DFT results

At the AM05 level, the orthorhombic Sr5CaZn6 (0 1 0) surface (Cmmm) (8.0 Å thin film) shows an electronic density of states near the Fermi level (within about 0.2 eV) of 0.660 states/eV per atom.